Computed values

Q: What does DFT (PBEsol) give for planar-constrained hexagonal h-Al0.67Sc0.33N with 16.7% of the cations replaced by Ga (film constrained in plane to the (0001) net of the wurtzite phase, equibiaxial strain +3%, alloy modeled by one Al24Sc16Ga8N48 SQS) (remark: not checked against measurements)?
A: The energy difference from the wurtzite film, E − E_film(wurtzite) is 77.5 meV per formula unit.

Task: estimate the r²SCAN+rVV10 result for planar-constrained hexagonal h-GaN with 8.33% of the cations replaced by Y (film constrained in plane to the (0001) net of the wurtzite phase, equibiaxial strain 0%, alloy modeled by one Ga44Y4N48 SQS) (remark: not checked against measurements).
Answer: energy difference from the wurtzite film, E − E_film(wurtzite) 507.8 meV per formula unit

Task: estimate the HSE06 on r²SCAN+rVV10 geometries result for planar-constrained hexagonal h-AlN with 25% of the cations replaced by Sc (film constrained in plane to the (0001) net of the wurtzite phase, equibiaxial strain +2%, alloy modeled by one Al36Sc12N48 SQS) (remark: not checked against measurements).
Answer: energy difference from the wurtzite film, E − E_film(wurtzite) 154.8 meV per formula unit

Q: What does r²SCAN+rVV10 give for planar-constrained hexagonal h-GaN with 25% of the cations replaced by Sc (film constrained in plane to the (0001) net of the wurtzite phase, equibiaxial strain -1%, alloy modeled by one Ga36Sc12N48 SQS) (remark: not checked against measurements)?
A: The energy difference from the wurtzite film, E − E_film(wurtzite) is 444.5 meV per formula unit.

Task: estimate the DFT (PBEsol) result for planar-constrained hexagonal h-AlN with 16.7% of the cations replaced by Gd (film constrained in plane to the (0001) net of the wurtzite phase, equibiaxial strain -1%, alloy modeled by one Al40Gd8N48 SQS) (remark: not checked against measurements).
Answer: energy difference from the wurtzite film, E − E_film(wurtzite) 452.8 meV per formula unit

Q: What does DFT (PBEsol) give for planar-constrained hexagonal h-GaN with 50% of the cations replaced by Sc (film constrained in plane to the (0001) net of the wurtzite phase, equibiaxial strain +1%, alloy modeled by one Ga24Sc24N48 SQS) (remark: not checked against measurements)?
A: The energy difference from the wurtzite film, E − E_film(wurtzite) is 113.1 meV per formula unit.

Task: estimate the DFT (PBEsol) result for planar-constrained hexagonal h-AlN with 8.33% of the cations replaced by Sc (film constrained in plane to the (0001) net of the wurtzite phase, equibiaxial strain -1%, alloy modeled by one Al44Sc4N48 SQS) (remark: not checked against measurements).
Answer: energy difference from the wurtzite film, E − E_film(wurtzite) 418.0 meV per formula unit

Task: estimate the DFT-LDA result for planar-constrained hexagonal h-AlN with 16.7% of the cations replaced by Lu (film constrained in plane to the (0001) net of the wurtzite phase, equibiaxial strain +1%, alloy modeled by one Al40Lu8N48 SQS) (remark: not checked against measurements).
Answer: energy difference from the wurtzite film, E − E_film(wurtzite) 275.8 meV per formula unit

Task: estimate the HSE06 on r²SCAN+rVV10 geometries result for planar-constrained hexagonal h-GaN with 16.7% of the cations replaced by Gd (film constrained in plane to the (0001) net of the wurtzite phase, equibiaxial strain -3%, alloy modeled by one Ga40Gd8N48 SQS) (remark: not checked against measurements).
Answer: energy difference from the wurtzite film, E − E_film(wurtzite) 515.6 meV per formula unit

Task: estimate the DFT (r2SCAN) result for planar-constrained hexagonal h-Al0.67Sc0.33N with 8.33% of the cations replaced by B (film constrained in plane to the (0001) net of the wurtzite phase, equibiaxial strain -2%, alloy modeled by one Al28Sc16B4N48 SQS) (remark: not checked against measurements).
Answer: energy difference from the wurtzite film, E − E_film(wurtzite) 274.3 meV per formula unit

Task: estimate the DFT (PBEsol) result for layered hexagonal (held flat) Al0.75Sc0.25N with Y on 16.7% of the cation sites (clamped to the wurtzite phase's (0001) plane at 0% biaxial strain, one quasi-random Al28Sc12Y8N48 cell) (remark: not checked against measurements).
Answer: energy difference from the wurtzite film, E − E_film(wurtzite) 191.9 meV per formula unit

Q: What does DFT (PBEsol) give for planar-constrained hexagonal h-GaN with 16.7% of the cations replaced by B (film constrained in plane to the (0001) net of the wurtzite phase, equibiaxial strain 0%, alloy modeled by one Ga40B8N48 SQS) (remark: not checked against measurements)?
A: The energy difference from the wurtzite film, E − E_film(wurtzite) is 409.4 meV per formula unit.

Task: estimate the DFT (PBEsol) result for planar-constrained hexagonal h-Al0.75Sc0.25N with 16.7% of the cations replaced by La (film constrained in plane to the (0001) net of the wurtzite phase, equibiaxial strain -2%, alloy modeled by one Al28Sc12La8N48 SQS) (remark: not checked against measurements).
Answer: energy difference from the wurtzite film, E − E_film(wurtzite) 359.3 meV per formula unit

Q: What does DFT-LDA give for planar-constrained hexagonal h-Al0.67Sc0.33N with 8.33% of the cations replaced by Y (film constrained in plane to the (0001) net of the wurtzite phase, equibiaxial strain -1%, alloy modeled by one Al28Sc16Y4N48 SQS) (remark: not checked against measurements)?
A: The energy difference from the wurtzite film, E − E_film(wurtzite) is 230.9 meV per formula unit.

Q: What does DFT (r2SCAN) give for layered hexagonal GaN, held flat (coherent with the wurtzite (0001) plane under +3% biaxial strain) (remark: not checked against measurements)?
A: The energy difference from the wurtzite film, E − E_film(wurtzite) is 444.0 meV per formula unit.

Q: What does DFT-LDA give for planar-constrained hexagonal h-ZnO with 50% of the cations replaced by Mg (film constrained in plane to the (0001) net of the wurtzite phase, equibiaxial strain +1%, alloy modeled by one Zn24Mg24O48 SQS) (remark: not checked against measurements)?
A: The energy difference from the wurtzite film, E − E_film(wurtzite) is 120.8 meV per formula unit.